[HSE06] α-quartz SiO2 (P3_221), nearest-neighbor O_i–O_i pair (remark: O_i–O_i(-3) is lower with its parts further apart; O_i–O_i(-3) may not be converged): binding energy (positive if they attract) (O_i(-2) + O_i(-1) → O_i–O_i(-3)) = -1.73 eV
[HSE06] monoclinic HfO2 (P2_1/c), nearest-neighbor Ti_Hf–Zr_Hf pair: binding energy (positive if they attract) (Fermi level at the host's own trapped hole's level) = -0.01 eV, binding energy (positive if they attract) (Fermi level at mid-gap) = 0.01 eV, binding energy (positive if they attract) (Fermi level at the conduction band's bottom) = -0.04 eV, binding energy (positive if they attract) (between neutral defects) = 0.01 eV
[r2SCAN] diamond cubic Si (Fd-3m), nearest-neighbor Te_Si–O_i pair: binding energy (positive if they attract) (Te_Si(+2) + O_i(0) → Te_Si–O_i(+2)) = 0.13 eV, binding energy (positive if they attract) (Te_Si(+1) + O_i(0) → Te_Si–O_i(+1)) = 0.08 eV, binding energy (positive if they attract) (Te_Si(0) + O_i(0) → Te_Si–O_i(0)) = 0.03 eV
[HSE06] α-Al2O3 (R-3c), F on O's site next to a vacancy of O (remark: F_O–v_O(-2) has rearranged away from the named sites): binding energy (positive if they attract) (F_O(-1) + v_O(-1) → F_O–v_O(-2)) = 1.30 eV
[PBE0] baddeleyite (ZrO2), nearest-neighbor Mg_Zr–F_i pair (remark: Mg_Zr–F_i can rearrange into a lower defect; F_i can rearrange into a lower defect): binding energy (positive if they attract) (Mg_Zr(-2) + F_i(-1) → Mg_Zr–F_i(-3)) = -0.04 eV
[HSE06] ordered Hf0.5Zr0.5O2 (Pc), nearest-neighbor Ga_Hf–Ga_Hf pair, ordered mixed crystal: binding energy (positive if they attract) (Fermi level at mid-gap) = 0.00 eV
[HSE06] zinc-blende CdTe (F-43m), I on Te's site next to a vacancy of Cd: binding energy (positive if they attract) (I_Te(+1) + v_Cd(0) → I_Te–v_Cd(+1)) = 0.49 eV, binding energy (positive if they attract) (I_Te(+1) + v_Cd(-2) → I_Te–v_Cd(-1)) = 0.95 eV
[HSE06] 4H-SiC, nearest-neighbor F_C–V_C pair: binding energy (positive if they attract) (F_C(+1) + v_C(+2) → F_C–v_C(+3)) = 0.41 eV, binding energy (positive if they attract) (F_C(+1) + v_C(+1) → F_C–v_C(+2)) = 1.11 eV, binding energy (positive if they attract) (F_C(+1) + v_C(0) → F_C–v_C(+1)) = 1.62 eV, binding energy (positive if they attract) (F_C(+1) + v_C(-1) → F_C–v_C(0)) = 2.20 eV, binding energy (positive if they attract) (F_C(+1) + v_C(-2) → F_C–v_C(-1)) = 2.74 eV
[HSE06] zinc-blende Si0.5Ge0.5, nearest-neighbor As_Si–V_Si pair, ordered mixed crystal (remark: As_Si–v_Si(-2) can rearrange into a lower defect): binding energy (positive if they attract) (As_Si(+1) + v_Si(-3) → As_Si–v_Si(-2)) = 1.06 eV